Calculated properties

compound & system & method & remark & result \\
\hline
hydroxylated monoclinic ZrO2(-111), with 4.5 bridging OH per nm², carrying the product of O-H* + MoO2Cl2 → O-MoO2Cl* + HCl & reaction MoO2Cl* + H2 → MoHOCl(OH)*, at a gas pressure of 10 Pa, in a 1.33 nm² simulation cell & transition-state theory on ωB97M-V//r2SCAN+rVV10 & not checked against measurements; the precursor's own reaction is doubtful; the product can fall back, so it assumes a further step that takes 1 s; with estimated vibrations & log10 of the net rate per site in s⁻¹, ignoring competing reactions (150 °C) -17.9; log10 of the net rate per site in s⁻¹, ignoring competing reactions (250 °C) -14.5; log10 of the net rate per site in s⁻¹, ignoring competing reactions (350 °C) -13.9; log10 of the net rate per site in s⁻¹, ignoring competing reactions (450 °C) -13.6 \\
methylated amorphous SiO2 (a model of SiOCH), with 2.8 Si-CH3 and 1.4 OH per nm², carrying the product of O-H* + Ru(dmbd)(CO)3 → O-Ru(CO)3(dmbd·H)* & reaction Ru(CO)3(dmbd·H)* + H2 → RuH(CO)3(dmbd·H)* + H* (with that H on an atom that held the fragment), at a gas pressure of 10 Pa, in a 1.45 nm² simulation cell & transition-state theory on rev-vdW-DF2//r2SCAN+rVV10 & not checked against measurements; one patch of a glass that a learned potential made; the product can fall back, so it assumes a further step that takes 1 s; the slab may have a lower form; with estimated vibrations & log10 of the net rate per site in s⁻¹, ignoring competing reactions (150 °C) -16.9; log10 of the net rate per site in s⁻¹, ignoring competing reactions (250 °C) -15.6; log10 of the net rate per site in s⁻¹, ignoring competing reactions (350 °C) -14.8; log10 of the net rate per site in s⁻¹, ignoring competing reactions (450 °C) -14.2 \\
bare Ru(0001) & reaction [C4H9S]* + HfCp(NMe2)3 → NMe2* + [C4H9S]Hf(C5H5)(NMe2)2 (HfCp(NMe2)3 = (cyclopentadienyl)tris(dimethylamido)hafnium) at a full inhibitor layer of butanethiol (bound by BuSH → C4H9S* + ½ H2; 5.7 per nm²), 1.57 nm² cell, gas at 10 Pa & transition-state theory on optB88-vdW//r2SCAN+rVV10 & not checked against measurements; a structure isn't fully relaxed; a surface atom is drawn up, over an unknown barrier; an inhibitor lifts off the surface, over an unknown barrier; from a constrained structure, not a true saddle; the final products' energy is unknown; with estimated vibrations & log10 of the net rate per site in s⁻¹, ignoring competing reactions (150 °C) -68.3; log10 of the net rate per site in s⁻¹, ignoring competing reactions (250 °C) -56.6; log10 of the net rate per site in s⁻¹, ignoring competing reactions (350 °C) -48.6 \\
a-Si$_3$N$_4$ with 4.3 NH$_2$/nm² and 4.3 NH/nm² & reaction [C3H4F3S]* + MoO2Cl2 → Cl* + [C3H4F3S]MoO2Cl at a full inhibitor layer of CF3C2H4SH (bound by CF3C2H4SH + NH2* → C3H4SF3* + NH3; 3.4 per nm²), at a gas pressure of 10 Pa, in a 1.16 nm² simulation cell & transition-state theory on ωB97M-V//r2SCAN+rVV10 & not checked against measurements; from a constrained structure, not a true saddle; its edge-sharing tetrahedra may be unusually reactive; one patch of a glass that a learned potential made; the slab has a lower form; the true top may be higher; with estimated vibrations & log10 of the net rate per site in s⁻¹, ignoring competing reactions (250 °C) 1.0; log10 of the net rate per site in s⁻¹, ignoring competing reactions (400 °C) 0.7; log10 of the net rate per site in s⁻¹, ignoring competing reactions (550 °C) 0.6 \\
amorphous HfO$_2$ with 6.7 OH/nm² & reaction O-H* + Ru(tmm)(CO)3 → O-Ru(CO)3(tmm·H)* (Ru(tmm)(CO)3 = tricarbonyl(trimethylenemethane)ruthenium) at a full inhibitor layer of butylphosphonic acid (bound by BuPO3H2 + OH* → PC4H10O3* + H2O; 3.3 per nm²), at a gas pressure of 10 Pa, in a 1.19 nm² simulation cell & transition-state theory on r2SCAN+rVV10 & not checked against measurements; a higher saddle may lie on the way; from a constrained structure, not a true saddle; one patch of a glass that a learned potential made; the product can fall back, so it assumes a further step that takes 1 s; with estimated vibrations & log10 of the net rate per site in s⁻¹, ignoring competing reactions (150 °C) -26.6; log10 of the net rate per site in s⁻¹, ignoring competing reactions (250 °C) -21.9; log10 of the net rate per site in s⁻¹, ignoring competing reactions (350 °C) -19.6 \\
Cu (111), bare & reaction Ru(EtCp)2 → C14H17Ru* + H* (by C-H scission; Ru(EtCp)2 = bis(ethylcyclopentadienyl)ruthenium) at a full inhibitor layer of ethanol (bound by EtOH → C2H5O* + ½ H2; 4.7 per nm²), less one molecule per cell,, at a gas pressure of 10 Pa, in a 1.48 nm² simulation cell & transition-state theory on r2SCAN+rVV10 & not checked against measurements; an unconfirmed saddle; assumes that the H is carried off; the inhibitors move aside, over an unknown barrier; with estimated vibrations & log10 of the net rate per site in s⁻¹, ignoring competing reactions (150 °C) -6.2; log10 of the net rate per site in s⁻¹, ignoring competing reactions (250 °C) -5.2; log10 of the net rate per site in s⁻¹, ignoring competing reactions (350 °C) -4.4 \\
amorphous Al$_2$O$_3$ with 7.2 OH/nm² & reaction O-H* + Ru(cymene)(chd) → O-Ru(cymene)(chd·H)* (Ru(cymene)(chd) = (1,3-cyclohexadiene)(p-cymene)ruthenium), at a gas pressure of 10 Pa, in a 1.11 nm² simulation cell & transition-state theory on rev-vdW-DF2//r2SCAN+rVV10 & this method missed its lab check on sticking probabilities; a lower path may exist; crowded by its periodic images; includes a surface proton's move; one patch of a glass that a learned potential made; the product can fall back, so it assumes a further step that takes 1 s; the saddle may be that of another motion; the slab has a lower form & log10 of the net rate per site in s⁻¹, ignoring competing reactions (150 °C) -13.0; log10 of the net rate per site in s⁻¹, ignoring competing reactions (250 °C) -13.6; log10 of the net rate per site in s⁻¹, ignoring competing reactions (350 °C) -14.0; log10 of the net rate per site in s⁻¹, ignoring competing reactions (450 °C) -14.3 \\
Mo (110), bare & reaction [C2H5O]* + Mo(NtBu)2(NMe2)2 → NMe2* + [C2H5O]Mo(NtBu)2(NMe2) (Mo(NtBu)2(NMe2)2 = bis(tert-butylimido)bis(dimethylamido)molybdenum) at a full inhibitor layer of ethanol (bound by EtOH → C2H5O* + ½ H2; 5.9 per nm²), at a gas pressure of 10 Pa, in a 1.54 nm² simulation cell & transition-state theory on r2SCAN+rVV10 & not checked against measurements; from a constrained structure, not a true saddle; the separated products may be too high; with estimated vibrations & log10 of the net rate per site in s⁻¹, ignoring competing reactions (150 °C) -16.8; log10 of the net rate per site in s⁻¹, ignoring competing reactions (250 °C) -14.8; log10 of the net rate per site in s⁻¹, ignoring competing reactions (350 °C) -13.5 \\
bare TiN(100) & reaction Ru(tmm)(CO)3 → Ru(tmm)(CO)2* + CO* (Ru(tmm)(CO)3 = tricarbonyl(trimethylenemethane)ruthenium) at a full inhibitor layer of butylphosphonic acid (bound by BuPO3H2 → PC4H10O3* + ½ H2; 5.6 per nm²), 1.78 nm² cell, gas at 10 Pa & transition-state theory on r2SCAN+rVV10 & not checked against measurements; a surface atom is drawn up, over an unknown barrier; from a constrained structure, not a true saddle; its electronic state is in doubt; the final products' energy is unknown; with estimated vibrations & log10 of the net rate per site in s⁻¹, ignoring competing reactions (150 °C) -123.0; log10 of the net rate per site in s⁻¹, ignoring competing reactions (250 °C) -100.0; log10 of the net rate per site in s⁻¹, ignoring competing reactions (350 °C) -84.3 \\
W (110), bare & reaction HfCp(OMe)3 → C8H13HfO3* + H* (by C-H scission; HfCp(OMe)3 = (cyclopentadienyl)trimethoxohafnium) at a full inhibitor layer of butanethiol (bound by BuSH → C4H9* + S* + ½ H2; 2.7 per nm²), at a gas pressure of 10 Pa, in a 1.48 nm² simulation cell & transition-state theory on rev-vdW-DF2//r2SCAN+rVV10 & not checked against measurements; assumes that the H is carried off; with estimated vibrations & log10 of the net rate per site in s⁻¹, ignoring competing reactions (150 °C) -10.4; log10 of the net rate per site in s⁻¹, ignoring competing reactions (250 °C) -9.8; log10 of the net rate per site in s⁻¹, ignoring competing reactions (350 °C) -9.4 \\
amorphous TiO$_2$ with 4.1 OH/nm² & reaction O-H* + Ru(EtCp)(dmpd) → O-Ru(dmpd)* + EtCpH (Ru(EtCp)(dmpd) = (2,4-dimethylpentadienyl)(ethylcyclopentadienyl)ruthenium), at a gas pressure of 10 Pa, in a 1.46 nm² simulation cell & transition-state theory on optB88-vdW//r2SCAN+rVV10 & r2SCAN+rVV10 missed its lab check on sticking probabilities; one patch of a glass that a learned potential made; the product can fall back, so it assumes a further step that takes 1 s; with estimated vibrations & log10 of the net rate per site in s⁻¹, ignoring competing reactions (150 °C) -9.8; log10 of the net rate per site in s⁻¹, ignoring competing reactions (250 °C) -8.0; log10 of the net rate per site in s⁻¹, ignoring competing reactions (350 °C) -6.1; log10 of the net rate per site in s⁻¹, ignoring competing reactions (450 °C) -5.3 \\